{"compound": "polar orthorhombic (Pca21) ZrO2 with Gd on 18.8% of the cation sites and compensating vacancies on 4.69% of the O sites", "system": "stress-free, one quasi-random Zr26Gd6O61 cell, single domain, axis 1 the long one and 3 along the polarization as counted from fluorite", "method": "r2SCAN+rVV10", "remark": "not checked against measurements; the polar phase is strongly distorted; a more distorted form of the stress-free polar phase is lower; linear only in small strains; functionals disagree widely", "33 component of the piezoelectric strain tensor d [pm/V]": -1.1, "clamped-film piezoelectric coefficient d33,f along c [pm/V]": -1.14}
{"compound": "diamond cubic Si", "space_group": "Fd-3m", "system": "I on Si's site, charge +1, no free-carrier scattering, 1e20 defects/cm³", "method": "PBEsol (partly with r2SCAN force constants) + T-matrix and Boltzmann transport", "remark": "the same calculation in r2SCAN missed its lab check on dopants that give free carriers; rough, as its electronic state depends on the k-points", "mean phonon-defect scattering rate at 1 THz (force-constant perturbation only) [ns⁻¹]": 0.56, "mean phonon-defect scattering rate at 1.5 THz (force-constant perturbation only) [ns⁻¹]": 3.4, "mean phonon-defect scattering rate at 2 THz (force-constant perturbation only) [ns⁻¹]": 17, "mean phonon-defect scattering rate at 3 THz (force-constant perturbation only) [ns⁻¹]": 210, "mean phonon-defect scattering rate at 4 THz (force-constant perturbation only) [ns⁻¹]": 140, "mean phonon-defect scattering rate at 6 THz (force-constant perturbation only) [ns⁻¹]": 150}
{"compound": "YAl3N4", "space_group": "Cm", "system": "point defect Mo_Y, alloy with ordered site occupancies, growth conditions best suited to forming the defect, μ_Mo − μ_Mo(elemental) = 0 eV, μ_Y − μ_Y(elemental) = -2.6 eV", "method": "r2SCAN with HSE06 band edges", "remark": "the host itself is unstable; the chemical potentials are unsure; an unsure finite-size correction; not checked against measurements", "charge-state +3 formation energy (E_F at the VB maximum) [eV]": -5.54}
{"compound": "[1-10]-axis Σ11 (113) symmetric tilt CSL boundary with boron solute atoms in body-centred cubic molybdenum", "system": "interstitial solute, areal density 3.04 nm⁻²", "method": "r2SCAN + Landauer transport", "remark": "this method missed its lab check on pure metals' clean boundaries; may not be converged", "additional specific resistance due to the solute [fΩ m²]": 0.074, "areal resistance [fΩ m²]": 0.932, "⟨R⟩, average electron reflection probability [%]": 53.2, "ballistic Landauer conductance per unit area [×10¹⁵ S/m²]": 0.5708}
{"compound": "gas-phase dissociative ionization e⁻ + Ta(NtBu)Br → Ta(NtBu)⁺ + Br + 2 e⁻", "method": "B2GP-PLYP-D3(BJ)//ωB97X-D3(BJ)", "remark": "not checked against measurements; a ground state's spin is unsure", "0 K thermochemical limit for the reaction [eV]": 10.69}
{"compound": "gas-phase ligand-exchange intermediate (reactants YCl3 + Al(CH3)3, products Y(CH3)Cl2 + Al(CH3)2Cl)", "system": "spin multiplicity 1, containing both the breaking and the forming bonds", "method": "ωB97M-V//ωB97X-D3(BJ)", "remark": "not checked against measurements", "ΔH(298 K) relative to separated reactants [kJ mol⁻¹]": -137.0}
{"compound": "reaction in which H2O2 in water oxidizes the germanium–silicon bond of the SiGe model cluster GeH(OH)2-SiH3", "system": "multistep oxidation in 1 M etchant with 3 extra explicit solvent waters", "method": "r2SCAN-D4/SMD//B3LYP-D4", "remark": "this method missed its lab check; ωB97M-V's barriers for Ge and SiGe are far above those from measured etch rates", "free energy of activation ΔG_act (25 °C, max. rise from reactants or any prior minimum) [kJ mol⁻¹]": 71.3, "log10 of the reaction rate per bond in 1/s from the Eyring equation at 25 °C with 1 M etchant": 0.3}
{"compound": "wz-Al0.67Sc0.33N:Zn,Hf with 4.17% Zn and 4.17% Hf as percentages of all cation sites", "system": "σ = 0, monodomain, single SQS configuration, Al28Sc16Hf2Zn2N48", "method": "r2SCAN+rVV10", "remark": "this method missed its lab check", "33 component of the piezoelectric strain tensor d [pm/V]": 28.9, "31 component of the piezoelectric strain tensor d [pm/V]": -10.4, "15 component of the piezoelectric strain tensor d [pm/V]": -2.5, "clamped-film piezoelectric coefficient d33,f along c [pm/V]": 14.15}
{"compound": "gas-phase oxidative addition MoCp(CO)(NO) + H2 → MoH2Cp(CO)(NO)", "method": "PW6B95-D3(BJ)//ωB97X-D3(BJ) (ωB97X-V for some structures)", "remark": "the same calculation in ωB97M-V missed its lab check on transition metals' reaction enthalpies; a species has a lower, rearranged form; a species is a high-lying quintet, not what would really form", "ΔH_rxn at 298 K [kJ mol⁻¹]": 201.2}
{"compound": "clean (0001) facet of Ru", "system": "reaction Ru(EtCp)2 → C14H17Ru* + H* (by C-H scission; Ru(EtCp)2 = bis(ethylcyclopentadienyl)ruthenium) at a full inhibitor layer of methanethiol (bound by MeSH → CH3S* + ½ H2; 6.3 per nm²), 1.57 nm² supercell", "method": "r2SCAN+rVV10", "remark": "a spectator ligand has slipped on or left its metal; the inhibitors move aside, over an unknown barrier", "Bader charge of the reacting Ru atom at the transition state [e]": 0.14, "Bader charge of the reacting C atom at the transition state [e]": -0.25, "Bader charge of the reacting H atom at the transition state [e]": -0.01}
{"compound": "amorphous In-Ga-Zn-O (In:Ga:Zn = 2:1:1)", "system": "O atom (bonded to 1 In and 2 Ga at 1.86 to 2.12 Å), pristine, quenched model 2", "method": "HSE06 on r2SCAN geometries", "remark": "such values missed their lab check; a learned potential made the glass", "¹⁷O QCC (C_Q) [MHz]": 5.95}
{"compound": "the reaction Nb(CH3)3Cl* → Nb(CH3)3* + Cl* on Si-terminated NbSi2(10-12)", "method": "harmonic transition-state theory on r2SCAN+rVV10//rev-vdW-DF2", "remark": "the same calculation in rev-vdW-DF2 missed its lab check on barriers; the surface itself rearranges; the barrier may be far too high, as the path may not begin at the reactant's lowest pose", "log10 of the reverse rate constant in s⁻¹ at 300 °C, per site at unit coverages": 2.1}